Compound	Symmetry	Case	Theory	Result
YGe2TaO8	I-4m2	-	DFT-PBEsol	B0 199 GPa
Ca2Pd3Ag	R-3m, rhombohedral	-	rMS-RPBEl	volume per atom 19.8 Å3/atom
NiZnAl	P42/mmc, tetragonal	using the NiZnGa cell parameters	AM05	DOS within ~0.2 eV of EF 0.361 states/eV per atom; max. atomic spin moment ms 0.000 μB
caesium selenide (Cs2Se)	Fm-3m, cubic	using the Cs2S cell parameters	DFT-HSE06	mean nearest-neighbour distance 3.538 Å; average Se-site bond length (8 nearest neighbors) 3.538 Å
D03 Fe3Ga	-	sheared by +6.75% between the [001] and [110] axes	DFT-HSE06	calculated VBM–CBM gap 0.00 eV
LaLuCu2O2S2	P4mm	-	DSH+SOC	calculated VBM–CBM gap 2.92 eV
Pt2CuZn	Fm-3m, cubic	-	DFT-PBEsol	heat of formation -0.36 eV per atom
Al4P2AsSb	R3m, rhombohedral	-	DFT-PBEsol	volume per atom 23.1 Å3/atom